Simulation summary

Crystal  Symmetry  Theory  Result
Y₂Zn₅Ga  Cmcm  r2SCAN  unscreened plasma frequency 3.24 eV; v_F,rms 4.05 ×10⁵ m/s; interconnect figure of merit ρλ 20.8 ×10⁻¹⁶ Ω m²; lowest plasma frequency ω_p 2.55 eV; ħω_p (max) 3.78 eV; ρ_0λ along the best axis 15.5 ×10⁻¹⁶ Ω m²
CuInSb₂S₅  Cmc2₁  r2SCAN  E_hull 74 meV/atom; cohesive energy (E_coh) 3.29 eV per atom; D_calc 4.82 g/cm³; heat of formation with spin-orbit effects included -0.373 eV per atom
YSc₂Zr₃N₆  C2/m  r2SCAN  density of states at the Fermi level 0.25 per eV per atom
SrEuTiO₄  I4mm  r2SCAN  d_NN(Ti–O) 1.94 angstrom; d_NN(Sr–O) 2.42 angstrom; d_NN(Eu–O) 2.43 angstrom
ordered Zr₀.₅Ti₀.₅Te₂  C2/m  HSE06  theoretical bandgap 0.00 eV
Fe₂Pt₈Cu  C2/m  r2SCAN  Fe 3d orbital occupancy per atom 6.4; centre of gravity of the occupied Fe 3d states with respect to the Fermi energy -3.91 eV; Pt 5d orbital occupancy per atom 9.0; centre of gravity of the occupied Pt 5d states with respect to the Fermi energy -3.49 eV; Cu 3d orbital occupancy per atom 9.7; centre of gravity of the occupied Cu 3d states with respect to the Fermi energy -2.33 eV
Cs₃RbAg₂P₂  Pm  r2SCAN+rVV10  hole mass 4° off [10−1] 1.1 m₀; hole eff. mass (b direction) 2.4 m₀; hole mass 2° off [101] 3.1 m₀
SrLaAgTe2Se  Cmcm  r2SCAN+rVV10  centre of gravity of the occupied Te 5s states with respect to the top of the valence band -10.36 eV; Te 5p orbital occupancy per atom 4.9; centre of gravity of the occupied Te 5p states with respect to the top of the valence band -1.83 eV; Se 4p orbital occupancy per atom 4.9; centre of gravity of the occupied Se 4p states with respect to the top of the valence band -2.63 eV
KCdSbCl₆  P312  r2SCAN+rVV10  theoretical smallest direct gap 3.70 eV; theoretical band gap with SOC 3.39 eV
CaGe₃Br₈  R-3m  r2SCAN+rVV10  d_NN(Ge–Br) 2.81 angstrom; d_NN(Ca–Br) 2.87 angstrom
ZnNiP₂O₇  P-1  r2SCAN+U  modulus of elasticity in shear 59.2 GPa; elastic modulus (E) 146 GPa; Poisson ratio (ν) 0.23; D_calc 4.24 g/cm³; bulk modulus of elasticity 78.9 GPa; universal anisotropic index 0.91
In₅Ga₂Sn₂  C2/m  r2SCAN  absorptive part of the interband relative permittivity at 0.5 eV 163; absorptive part of the interband relative permittivity at 0.75 eV 127; absorptive part of the interband relative permittivity at 1 eV 89; absorptive part of the interband relative permittivity at 1.25 eV 61; absorptive part of the interband relative permittivity at 1.5 eV 46; absorptive part of the interband relative permittivity at 2 eV 26
Na₄Ge₂Se₅  P-1  r2SCAN+rVV10  hole mass 11° off [110] 1.6 m₀; hole mass 20° off [10−1] 5.7 m₀; hole mass 6° off [1−11] 7.1 m₀
Nb₁₄WIn  P4/mmm  r2SCAN  niobium 4d density of states at the Fermi energy per eV per niobium atom 1.05; tungsten 5d density of states at the Fermi energy per eV per tungsten atom 0.65; indium 5s density of states at the Fermi energy per eV per indium atom 0.076; indium 5p density of states at the Fermi energy per eV per indium atom 0.36
Ba₄GeSiS₈  Pmc2₁  r2SCAN+rVV10  incompressibility 40 GPa
C₁₆H₁₂CdN₁₀O₆  P-1  r2SCAN+rVV10  incompressibility 17 GPa
Zr₄IrAu  F-43m  r2SCAN  net magnetization 0.051 T; P(E_F) 17 %
RuPd₂Pt₈  C2/m  r2SCAN  Ru 4d orbital occupancy per atom 7.0; centre of gravity of the occupied Ru 4d states with respect to the Fermi energy -3.15 eV; Pd 4d orbital occupancy per atom 9.2; centre of gravity of the occupied Pd 4d states with respect to the Fermi energy -2.81 eV; Pt 5d orbital occupancy per atom 8.9; centre of gravity of the occupied Pt 5d states with respect to the Fermi energy -3.45 eV
BaVF₆  C2/m  r2SCAN+U  V local moment 0.78 μB
Ba₂MgWN₄  Pmmn  r2SCAN  enthalpy of formation -1.08 eV per atom
CsCrVCl₆  P312  r2SCAN+U+rVV10  electron effective mass m_n* (density of states) 15 m₀; conduction band effective density of states N_c at 300 K 1.5e+21 cm⁻³; separation between the lowest conduction band and the next one of the same spin 0.00 eV; absolute energy difference between the majority- and minority-spin conduction band edges 1.37 eV; effective mass (holes) 49 m₀; hole DOS mass m_dh 16 m₀
SrPaBr6  C2/c  r2SCAN+rVV10  Pa local moment 0.97 μB
Ti₆Ga₂C  P-62m  r2SCAN  Ti 3d orbital occupancy per atom 2.9; centre of gravity of the occupied Ti 3d states with respect to the Fermi energy -1.41 eV; Ga 4s orbital occupancy per atom 1.2; centre of gravity of the occupied Ga 4s states with respect to the Fermi energy -6.68 eV; Ga 4p orbital occupancy per atom 2.6; centre of gravity of the occupied Ga 4p states with respect to the Fermi energy -2.31 eV
Ba₃WO₆  R-3  r2SCAN shifted to the HSE06 gap  ordinary index n_o at 589 nm (E ⊥ c) 2.03; refractive index for 589 nm light polarised parallel to the c-axis 2.00